{"formula": "rhombohedral ordered Rb₀.₅K₀.₅PbI₃", "sg": "R3, No. 146", "case": "neutral H in an interstitial position, simulation box of 30 atoms", "xc": "HSE06", "computed widest gap near the Fermi level [eV]": 2.451, "computed gap between filled and empty levels [eV]": 0.000}
{"formula": "orthorhombic Cu₂ZnSiS₄", "sg": "Pmn2₁, No. 31", "case": "Ag incorporated on the Cu sublattice, 1 in every 8 substituted", "measured": "undoped Cu2ZnSiS4 (orthorhombic, wurtzite-derived, Pmn21): band gap = 3.25 eV", "xc": "HSE12s", "computed widest gap near the Fermi level [eV]": 2.866, "computed gap between filled and empty levels [eV]": 2.866}
{"formula": "hexagonal GeO₂", "measured": "band gap = 6.6 eV (hexagonal, quartz type)", "xc": "HISS", "computed widest gap near the Fermi level [eV]": 6.834, "computed gap between filled and empty levels [eV]": 6.834}
{"formula": "rhombohedral Zn₆S₅Te", "sg": "R3, No. 146", "case": "P incorporated on the S sublattice (site 3 of 3), 1 in every 20 substituted", "xc": "HSE06", "computed widest gap near the Fermi level [eV]": 2.237, "computed gap between filled and empty levels [eV]": 0.000, "largest spin moment on one atom [μB]": 0.239}
{"formula": "AuI", "sg": "Fddd", "case": "Cl substituting for I, 1 in 16", "xc": "rVV10", "computed widest gap near the Fermi level [eV]": 1.782, "computed gap between filled and empty levels [eV]": 1.782}
{"formula": "tetragonal SiS₂", "sg": "I4̄2d, No. 122", "case": "Cr incorporated on the Si sublattice, 1 in every 8 substituted", "xc": "HSE03", "remark": "doubtful", "computed widest gap near the Fermi level [eV]": 1.327}
{"formula": "monoclinic Pb₃Cd₂S₅", "sg": "C2/m, No. 12", "case": "neutral missing S atom (site 3 of 3), simulation box of 30 atoms", "xc": "HSE06", "computed widest gap near the Fermi level [eV]": 0.759, "computed gap between filled and empty levels [eV]": 0.759}
{"formula": "Fr2KAlCl6", "sg": "Fm-3m", "case": "Na substituting for K, 1 in 4", "xc": "HSE06", "computed widest gap near the Fermi level [eV]": 5.853, "computed gap between filled and empty levels [eV]": 5.853}
{"formula": "SnS2", "sg": "C2/m", "case": "Bi substituting for S, 1 in 24", "measured": "undoped SnS2 (P-3m1): band gap = 2.2 eV (298 K, direct)", "xc": "LDA", "remark": "doubtful", "computed widest gap near the Fermi level [eV]": 0.498}
{"formula": "monoclinic Se₂Cl", "sg": "C2/m, No. 12", "case": "Te incorporated on the Se sublattice (3-fold site), 1 in every 24 substituted", "xc": "r2SCAN50", "computed widest gap near the Fermi level [eV]": 3.706, "computed gap between filled and empty levels [eV]": 3.706}
{"formula": "NpSeO₅", "case": "2D sheet", "xc": "HSE06", "remark": "doubtful: the cell isn't fully relaxed", "computed widest gap near the Fermi level [eV]": 3.372, "computed gap between filled and empty levels [eV]": 3.372, "largest spin moment on one atom [μB]": 0.766}
{"formula": "orthorhombic Al₃BP₃Sb", "sg": "Amm2, No. 38", "case": "Sn incorporated on the Sb sublattice, 1 in every 4 substituted", "xc": "r2SCAN", "computed widest gap near the Fermi level [eV]": 0.640, "computed gap between filled and empty levels [eV]": 0.000}